| Crystal | Symmetry | System | Method | Remark | Result |
|---|---|---|---|---|---|
| hcp tantalum metal | - | - | DFT (LDA) | - | DOS near EF (about ±0.2 eV) 1.198 states/eV per atom; average electron speed at the Fermi level 5.414 10⁵ m/s |
| Cs4KCuO2Se | P4/mmm | - | SevenNet-l3i5 (machine-learned potential) | - | formation energy per atom -1.04 eV/atom |
| barium hafnium zirconium oxide Ba₆HfZr₃O₁₄ | Amm2, #38 | - | hybrid DFT (HSE06) | - | theoretical electronic band gap 4.76 eV |
| Ag₂Sr₂SeTeF₂ | Cmm2, #35 | - | DFT (PBEsol) | - | conduction-band effective mass 0.22 m_e |
| gallium aluminum sulfide GaAl₂S₃ | C2/m, #12 | - | r2SCAN-L | - | conduction-band effective mass 0.82 m_e |
| luzonite (Cu₃AsS₄) | - | (100) plane strained biaxially by +1.2% | PET-OMAD-S (machine-learned potential) | - | strain energy Es 1.262 meV per atom; avg. in-plane stress (+ = tension) 0.941 GPa |
| Mg₆Pb₂Se₇S | Cm, #8 | - | DFT (PBEsol) | doubtful: it relaxed to a cell whose proportions differ from the given one's by over 8% | V/N 22.1 Å^3/atom |
| hafnium tin selenide HfSn₄Se₁₀ | P3̄m1, #164 | (0001) plane strained biaxially by -1.5% | r2SCAN+D3(BJ) | - | ε⊥ (normal to the (0001) plane) 1.077 % |
| Zn₄S₂SeTe | Pm, #6 | (001) plane strained biaxially by -2.4% | HISS | - | theoretical Eg (direct) 1.946 eV |
| SnCdCu₂SeTe₃ | Cm, #8 | -3% axial strain along [100] at fixed cross-section | DFT (r2SCAN) | - | ⟨dNN⟩ 2.519 angstrom; minimum distance from Te to its nearest neighbors 2.547 angstrom; maximum first-shell Te–neighbour separation r_max 2.806 angstrom |
| Fe-Pt-Al compound Fe₃Pt₁₂Al | P4/mmm, #123 | (001) plane strained biaxially by +0.75% | DFT (PBEsol) | - | ε⊥ (normal to the (001) plane) -0.878 % |
| SmSeF | P4/nmm | - | SevenNet-l3i5 (machine-learned potential) | - | incompressibility 95 GPa |
| tin monocarbide | P4̄m2, #115 | - | MS2 | - | V/N 16.7 Å^3/atom |
| lutetium chromium carbide Lu₂Cr₂C₃ | C2/m, #12 | (100) plane strained biaxially by -1.6% | DFT (r2SCAN) | doubtful: the average over energy may be far from the value at the Fermi level itself, and can even change the other way | DOS near EF (about ±0.2 eV) 0.517 states/eV per atom |
| rhodium cobalt nitride RhCo₃N | Pm3̄m, #221 | - | PET-OMat-S (machine-learned potential) | - | Hill shear modulus 97.56 GPa; polycrystalline Young's modulus (Hill) 251.5 GPa; elastic constant C11 346.7 GPa; elastic constant C12 124.3 GPa; elastic constant C44 89.41 GPa; Poisson's ratio from the Hill-averaged bulk and shear moduli 0.289 |
| strontium tin fluoride SrSnF₆ | R3̄m, #166 | - | vdW-DF2 | - | V/N 14.7 Å^3/atom |
| ErCoC | P42/mmc | -1.6% uniaxial strain along [100] | DFT (PBEsol) | - | DOS near EF (about ±0.2 eV) 1.891 states/eV per atom; spin polarization near EF -74.71 %; maximum local spin moment 2.675 μ_B; strain energy Es 4.079 meV per atom; applied uniaxial stress (σ > 0 for tension) -5.770 GPa |
| Al₈PAs₃Sb₄ | C2, #5 | -0.75% strain applied along the [010] axis | DFT (PBEsol) | - | harmonic average of the effective mass of holes over crystal directions 0.229 m_e |
| L12 Rh₃V | - | - | DFT (LDA) | - | DOS near EF (about ±0.2 eV) 0.587 states/eV per atom; average electron speed at the Fermi level 4.961 10⁵ m/s; Hill shear modulus 183.3 GPa; polycrystalline Young's modulus (Hill) 457.8 GPa; elastic constant C11 480.7 GPa; elastic constant C12 214.7 GPa |
| Cu-Co compound Cu₅Co₇ | P3m1, #156 | - | DFT (LDA) | - | magnetization M 0.88 μB/atom |
| MgAg2SiTe4 | I-42m | -1% uniaxial strain along [110] | DFT (r2SCAN) | - | conduction-band effective mass 0.15 m_e |
| magnesium mercury telluride Mg₂Hg₃Te₅ | I4̄m2, #119 | under biaxial strain of +1.6% in the (001) plane, other dimensions fixed | DFT (r2SCAN) | - | conduction-band effective mass 0.06 m_e |
| SnSi₆CGe₆ | Cm, #8 | - | PET-OMAD-S (machine-learned potential) | - | Debye temperature from elastic constants 389.2 K |
| Rb2O8IBr | I-4m2 | at 5 GPa | hybrid DFT (HSE06) | - | cell length a 5.470 angstrom; lattice parameter c 13.51 angstrom; density 4.157 g/cc; ⟨dNN⟩ 1.861 angstrom; minimum distance from Rb to its nearest neighbors 2.722 angstrom; maximum first-shell Rb–neighbour separation r_max 3.178 angstrom |